When a S dopant on an O site (S_O) (site 1 of 2) in Ca2ZrPbO6 (R3) (1 in every 24 substituted) is calculated with r2SCAN+rVV10, the calculated widest gap near the Fermi level is 2.209 eV and the calculated gap between filled and empty levels is 2.209 eV. We ran DFT (r2SCAN) on ordered GaAs0.125Sb0.875 (P2) and found that its calculated widest gap near the Fermi level is 0.370 eV and its calculated gap between filled and empty levels is 0.370 eV.